Calculated properties

Task: estimate the HSE06 result for Al on Ti's site next to Y on Ti's site in anatase TiO2 (space group I41/amd) (charge -1, spin 1/2, about Cs symmetry, nucleus: O with 1 Al at 1.89 Å and 2 Ti at 1.89 to 1.99 Å, 2.64 Å from the atom with the most spin, mean of 2 alike) (remark: this charge is never the stable one).
Answer: isotropic hyperfine parameter a for ¹⁷O -9.08 MHz, electron–nuclear dipolar coupling constant T for ¹⁷O (A∥ = A_iso + 2T) -5.61 MHz, ¹⁷O quadrupole coupling constant -1.12 MHz, asymmetry parameter η 0.55, spin-up minus spin-down electron count in the atom's Voronoi cell 0.031 electrons and integrated s spin density inside the atomic PAW sphere 0.001 electrons

Q: What does LAK with a full core hole on r2SCAN geometries give for an O atom (neighbours Zn at 2.07 Å (which has 4 O), Zn at 2.07 Å (4 O), In at 2.10 Å (5 O), In at 2.11 Å (6 O)) in amorphous In-Zn oxide (In:Zn = 2:1) (defect-free, quenched sample 2, 1 eV broadening, energy scale calibrated to ZnO's measured peak) (remark: such values missed their lab check; a learned potential made the glass)?
A: The O K-edge absorption threshold (taken at a cross-section of 0.25 Mb) is 531.17 eV, the centroid energy of the O K-edge absorption spectrum between 528 and 548 eV is 538.68 eV, the location of the 1st of 5 maxima in the O K-edge absorption cross-section is 533.0 eV, the O K-edge XAS peak position (peak 2 of 5) is 534.8 eV, the O K-edge XANES peak position (peak 3 of 5) is 537.1 eV and the O K-edge XANES peak energy (peak 4 of 5) is 539.0 eV.

Task: estimate the detailed balance with unit sticking on r2SCAN+rVV10//rev-vdW-DF2 result for cyclo[C(CH3)CH2CH2CH2CH] ring on Al-terminated D0₂₃-structured ZrAl3(110) (remark: the same calculation in rev-vdW-DF2 missed its lab check on binding energies).
Answer: common logarithm of the desorption rate coefficient k_des in s⁻¹ at 200 °C 9.2, common logarithm of the desorption rate coefficient k_des in s⁻¹ at 300 °C 10.7 and common logarithm of the desorption rate coefficient k_des in s⁻¹ at 400 °C 11.8

Task: estimate the PBEsol ΔSCF on r2SCAN+rVV10 geometries result for a C atom (in C11H19O2; bonded to 3 H and C; one of 6 alike) of reacted 2,2,6,6-tetramethyl-3,5-heptanedione (enol) (split into C11H19O2 (on Hf) and H (on O)) on surface-hydroxylated m-HfO2(-111) (2.3 OH_t and 2.3 OH_br per nm²) (adsorbed at an areal density of 0.57/nm²) (remark: its lab check passed, but had no case like this; other products may be lower).
Answer: binding energy E_b of the carbon 1s level with respect to the vacuum level of the surface without adsorbates (calibrated to one measured line) 289.89 eV

Task: estimate the r2SCAN on HSE06 geometries result for the (Mg_Si–K_i) defect complex in quartz (SiO2) (space group P3221, #154) (charge 0, spin 1/2, about C1 symmetry, nucleus: K with 9 O at 2.43 to 3.07 Å and 1 Mg at 2.78 Å, part of the defect, 4.28 Å from the atom with the most spin) (remark: HSE06, which gave the structure, may spread the hole too far).
Answer: quadrupole coupling constant C_Q of ³⁹K -3.13 MHz and spin-up minus spin-down electron count in the atom's Voronoi cell 0.006 electrons

Q: What does r2SCAN+rVV10 give for a single Bi adatom on the Hf(0001) surface (remark: this method missed its lab check on metal adatoms; the slab's magnetism may be an artefact)?
A: The energy of adsorption from the free atom (negative for stable adsorption) is -4.158 eV.

Task: estimate the HSE06 ΔSCF on r2SCAN geometries result for a Zn atom (with a share of the trapped electrons; neighbours O at 1.95 and 2.01 Å; nearest metal Zn at 2.43 Å; 1.57 Å from the defect) at an O vacancy (charge 0; the missing O was bonded to 1 In, 1 Ga and 2 Zn; nearest metals Zn at 1.6 Å, Zn at 1.6 Å, In at 2.0 Å, Ga at 2.3 Å and Zn at 3.3 Å) in amorphous In-Ga-Zn oxide (In:Ga:Zn = 2:1:3) (remark: not checked against measurements; a learned potential made the glass).
Answer: Zn 2p BE shift vs. mean Zn BE of the defect-free film 0.05 eV

Task: estimate the HSE06 result for the (Hf_Zr–Ta_Zr) defect complex in monoclinic ZrO2 (charge 0, spin 1/2, about C1 symmetry, nucleus: O with 3 Zr at 2.17 to 2.25 Å and 1 Ta at 2.23 Å, 2.23 Å from the atom with the most spin).
Answer: ¹⁷O HFC principal value A_ii (lowest in magnitude) -0.79 MHz, intermediate-magnitude principal value of the ¹⁷O hyperfine tensor 3.70 MHz, largest-magnitude principal value of the ¹⁷O hyperfine tensor 4.81 MHz and core contribution to the ¹⁷O Fermi contact term -0.07 MHz

Q: What does harmonic transition-state theory on r2SCAN+rVV10//rev-vdW-DF2 give for the reaction HfCp2* → Hf(Cp)* + (Cp)* on Hf/N-terminated HfN(100) (remark: the same calculation in rev-vdW-DF2 missed its lab check on barriers; DFT didn't follow the whole path)?
A: The log10(k_1/s⁻¹), forward step, T = 200 °C is 2.5, the log10(k_1/s⁻¹), forward step, T = 300 °C is 4.5, the log10(k_1/s⁻¹), forward step, T = 400 °C is 5.9 and the log10 of the reverse reaction rate per site in s⁻¹ at unit coverages and 300 °C is 4.2.

Q: What does PW6B95-D3(BJ)//ωB97X-D3(BJ) give for the gas-phase ligand exchange Al(CH3)2Cl + SiH(CH3)3 → AlH(CH3)Cl + Si(CH3)4 (remark: not checked against measurements)?
A: The H(TS) − H(separated reactants) at 298 K on the singlet (S = 0) surface is 85.6 kJ/mol.

Q: What does rev-vdW-DF2 give for *CH3CH2I → *CH3CHI + *H on Ru(0001) predosed with oxygen to 9.8 atoms nm⁻² (A = 1.02 nm²) (remark: this method missed its lab check on clean surfaces' barriers; the layer rearranges into a higher form than its reference, and a lower one may exist)?
A: The E_a from the adsorbed reactant is 1.34 eV and the activation energy of the reverse reaction from the separately adsorbed products is 0.80 eV.

Q: What does HISS give for a trivalent germanium center back-bonded to three silicon atoms near the SiO2/Si0.75Ge0.25(001) interface (relaxed Si0.75Ge0.25) (0.5 Å into the Si0.75Ge0.25 from interface 2, total charge +1, reaction: Ge-H + H in a bond of the channel → bare Ge + H2) (remark: one path at one site in one model; may include a change elsewhere in the stack; the reactants have a lower arrangement; the same calculation in HSE06 missed its lab check)?
A: The activation energy of the forward reaction is 1.65 eV and the reaction energy is 0.85 eV.

Q: What does r²SCAN give for a Ga atom (bonded to 4 O; to 5 O without the defect; 2.05 Å from the defect) at an O vacancy (charge +2; the missing O was bonded to 1 In and 2 Ga; nearest metals Ga at 2.1 Å, Ga at 2.4 Å, In at 2.5 Å, Ga at 3.6 Å and Ga at 3.6 Å) in amorphous In-Ga oxide (In:Ga = 1:5) (remark: not checked against measurements; a learned potential made the glass; includes a lasting rearrangement of the glass; without the cell's charged background, about 0.2 eV higher per unit of positive charge; with the core hole its sign may differ)?
A: The initial-state Ga 1s core-level binding energy shift relative to the Ga average in the defect-free film is 0.64 eV and the initial-state chemical shift of the Ga 1s XPS binding energy from the same atom's defect-free value is 0.44 eV.

Task: estimate the HSE06 on r2SCAN geometries result for an O atom (neighbours Ga at 1.91 Å (which has 5 O), Zn at 1.97 Å (4 O), Ga at 1.98 Å (4 O), In at 2.23 Å (6 O); 2.34 Å from the defect) at an O vacancy (charge 0; the missing O was bonded to 1 In, 2 Ga and 1 Zn; nearest metals In at 1.6 Å, Ga at 1.6 Å, Ga at 2.7 Å, Zn at 3.1 Å and Ga at 3.2 Å) in a-InGaZnO (In:Ga:Zn = 3:2:1) (remark: such values missed their lab check; a learned potential made the glass; the structure isn't a minimum in HSE06; the sign means little, as η is near 1).
Answer: electric quadrupole coupling constant C_Q of the O-17 nucleus -2.24 MHz and electric field gradient asymmetry parameter 0.83

Task: estimate the HSE06 on r2SCAN geometries result for an O atom (bonded to 2 Ga and 1 Zn; 3.07 Å from the defect) at interstitial H (charge +1; as a hydroxyl; nearest metals Ga at 2.5 Å, Ga at 2.6 Å, Ga at 2.7 Å, Zn at 2.9 Å and Ga at 2.9 Å) in non-crystalline Ga-Zn oxide of metal composition Ga:Zn = 2:1 (remark: such values missed their lab check; a learned potential made the glass; includes a lasting rearrangement of the glass).
Answer: electric quadrupole coupling constant C_Q of the O-17 nucleus 5.14 MHz

Q: What does r2SCAN ΔSCF on HSE06 geometries give for an O atom (bonded to 2 Si at 1.68 Å with an angle of 145°; 3.7 Å from the defect's centre; 2.7 Å into the amorphous Si4O5N2 from the other interface) at interstitial H (charge +1; 4.9 Å into the amorphous Si4O5N2 from the interface) in a stack of Si4O5N2-on-silicon system with (001) substrate orientation (remark: atoms' shifts narrowly missed their lab check; one small model of the interface)?
A: The O 1s CLS vs. the same atom with the defect absent is 0.46 eV.

Q: What does harmonic transition-state theory on RPBE//rev-vdW-DF2 give for the reaction H2O* → OH* + H* on Rh(211) precovered with 1.7 (MeCp) per nm² (1.78 nm² cell) (remark: the layer has a lower arrangement that the search missed; counts from the reactant's rearranged layer)?
A: The log10 of the reverse reaction rate per site in s⁻¹ at unit coverages and 300 °C is 0.2.

Task: estimate the PBEsol result for O diffusion along the Σ19 (116)[1-10] symmetric tilt grain boundary in bcc Mo (remark: the same calculation in r2SCAN missed its lab check; the path in the bulk is nearly flat, and its top is unsure).
Answer: minimum activation energy over directions, referenced to bulk diffusion 0.62 eV and lowest grain-boundary diffusion activation energy relative to bulk, including the segregation energy -2.02 eV

Task: estimate the ωB97X-D3(BJ) result for gaseous WH4F2.
Answer: total dipole moment 0.80 D

Q: What does r2SCAN+rVV10 give for the reaction Al-O + NH3 → Al-NH2 + H-O of one molecule with one Al-O bond in amorphous Al3O3N (at one 1.98 Å bond picked for a low transition state, with the attacked Al bonded to 4 O and 1 N, and the leaving O to 3 Al at angles of 89° and 138° to the bond) (remark: a learned potential made the glass; other bonds change too; the attacked bond doesn't fully break)?
A: The reaction-energy zero-point correction ΔZPE (free gas and pristine glass as reference) is 0.13 eV.

Task: estimate the ωB97X-D3(BJ) result for gaseous MgCl(NEtMe) (name: chloro(ethylmethylamido)magnesium).
Answer: d(Mg–Cl) 2.187 angstrom, d(Mg–N) 1.889 angstrom and Cl–Mg–N interatomic angle 177 deg

Q: What does r²SCAN give for zinc impurity atoms dissolved in Nb2N (space group P-31m, #162) (chemical potentials bounded by the elemental phases or spontaneous vacancy formation, competing compounds not considered) (remark: this method missed its lab check)?
A: The Q (V_Nb mechanism, equilibrium, Nb-rich, from the most stable site) is 5.86 eV and the equilibrium activation energy Q for diffusion via Nb vacancies in the N-rich limit, measured from its lowest-energy site is 4.28 eV.

Task: estimate the r2SCAN on r2SCAN+rVV10 geometries result for the reaction Si-O + NH3 → Si-NH2 + H-O of one molecule with one Si-O bond in amorphous HfSiO4 (at one 1.62 Å bond picked as typical, with the attacked Si bonded to 4 O, and the leaving O to 2 Si at an angle of 133° to the bond) (remark: barely checked against measurements; a learned potential made the glass; other bonds change too; probably about 0.2 eV too low, to judge by coupled cluster on molecules; the search is unsure in glasses with a metal; a higher saddle may lie on the way; the search may have missed a lower form).
Answer: reaction barrier measured from the free molecule and the empty glass 1.07 eV

Q: What does a mean-field microkinetic model on optB88-vdW//rev-vdW-DF2 (worse than guessing on published processes) give for Ti(C6H6)2→SiHCl3→H2 thermal ALD of TiSi2 on Si/Ti-terminated C54 TiSi2(131) (a < b < c) (doses: 10 Pa for 2 s then 100 Pa for 10 s then 100 Pa for 10 s, with 5 s purges) (remark: this model missed its lab check; the model has no sink for the precursor's carbon, so any that stays limits growth; some by-products' volatility is assumed; no growth of TiSi2, with solid SiC favoured; that may be false, as this functional puts deposition too far uphill; the lack of growth may be false, as a ligand can't leave in the model)?
A: The net Si GPC at 100 °C is -0.020 atoms/nm² and the net Ti GPC at 100 °C is 0.00 atoms/nm².

Task: estimate the PBEsol (partly with r2SCAN force constants) + T-matrix and Boltzmann transport result for Cu on Zn's site in wurtzite ZnO (space group P63mc) (charge +1, 2 unpaired electrons, no free-carrier scattering, 1e20 defects/cm³) (remark: the same calculation in r2SCAN missed its lab check on dopants that give free carriers; leaves out scattering by the defect's spin or reorientation; the change in the bonds probably reaches beyond the atoms calculated; from a small supercell, whose images affect the defect strongly; sensitive to a small gap between the defect's levels).
Answer: average phonon-defect relaxation rate 1/τ at 1.5 THz, mass mismatch only 0.00084 ns⁻¹, average phonon-defect relaxation rate 1/τ at 2 THz, mass mismatch only 0.0032 ns⁻¹, average phonon-defect relaxation rate 1/τ at 3 THz, mass mismatch only 0.045 ns⁻¹ and average phonon-defect relaxation rate 1/τ at 4 THz, mass mismatch only 0.065 ns⁻¹

Task: estimate the B2GP-PLYP-D3(BJ)//ωB97X-D3(BJ) result for the gas-phase dissociative ionization e⁻ + MnCp(C2Me2)(CO) → MnCp(C2Me2)⁺ + CO + 2 e⁻ (C2Me2: 2-butyne) (remark: not checked against measurements; a ground state's spin is unsure; spin-contaminated).
Answer: thermodynamic threshold (T = 0 K) 6.37 eV

Q: What does optB88-vdW//rev-vdW-DF2 give for the reaction Ru(chd)(CO)3* → Ru(CO)3* + chd* on Al-terminated RuAl(100) precovered with 1.2 chd per nm² (1.61 nm² cell, chd: 1,3-cyclohexadiene) (remark: the same calculation in rev-vdW-DF2 missed its lab check on clean surfaces' barriers; a lower path may have been missed; any barrier to entering the layer is left out; DFT didn't follow the whole path)?
A: The energy of the activated complex relative to the reactant in the gas phase is -1.02 eV.

Q: What does CCSD(T)//ωB97X-D3(BJ) give for the gas-phase dissociative ionization e⁻ + Fe(CO)3(PH3) → Fe(CO)2(PH3) + CO⁺ + 2 e⁻ (remark: not checked against measurements; some of this molecule's thresholds have a large triples correction; a ground state's spin is unsure; spin-contaminated)?
A: The thermodynamic threshold (T = 0 K) is 15.65 eV.

Q: What does TASK give for a non-bridging O bonded to one Si near the a-SiO2/1L MoS2 interface (0.7 Å into the a-SiO2 from interface 2) (remark: one site in one model; shallow levels aren't counted; includes a wider rearrangement of the stack; the defect moves or rebonds away from this site)?
A: The thermodynamically stable charge state for a Fermi energy at the VBM of single-layer MoS2 is 1 e and the most stable charge state for E_F at the CBM of single-layer MoS2 is -1 e.

Task: estimate the PBEsol ΔSCF on r2SCAN+rVV10 geometries result for an N atom (bonded to 2 H and C, and to Si of the surface) of intact adsorbed MeNH2 on bare NiSi(010), in the setting Pnma, whose b is the shortest axis (coverage 0.89 per nm²) (remark: not checked against measurements; the thin slab distorts; the surface is metastable, as it has a lower form).
Answer: core-level N 1s binding-energy shift (relative to N bonded to 2 H and C in gaseous MeNH2, after adding the adsorbate-free surface's work function) 0.57 eV

Task: estimate the r2SCAN+rVV10 result for N/Ir(100) with 0.9 N atoms nm⁻² adsorbed on the originally clean surface (cell area 1.18 nm²).
Answer: mean net atomic charge (Bader) of added N with 4 Ir neighbours -0.86 e and r(N-Ir), average bond length for added N atoms bonded to 4 Ir 2.089 angstrom

Q: What does r2SCAN+rVV10 give for the etch step (*Si)2(*SiH)SiF + HF(g) + H2O(g) → (*Si)(*SiH)SiF2 + *SiH + H2O(g) (HF breaking the Si-Si back bond, with H2O as the proton's relay; doped with P; P in place of a subsurface Si, two bonds from the site) on Si(100)-(2×1), with one H on each dimer atom (1.18 nm² cell) (remark: a state is metallic, and so sensitive to the k-mesh; for very heavy doping, and the dopant's effect is uncertain by about 0.1 eV)?
A: The ΔZPE of reaction (isolated reactants to isolated products) is 0.00 eV.